## interstitial Ga in amorphous AlN, electron chemical potential at midgap
r2SCAN meta-GGA results
remark: not checked against measurements; a learned potential made the glass
lowest-energy charge state: 1 e

## interstitial Co in amorphous HfSiO4, electron chemical potential at midgap
PBEsol on r2SCAN geometries results
remark: not checked against measurements; a learned potential made the glass
lowest-energy charge state: 1 e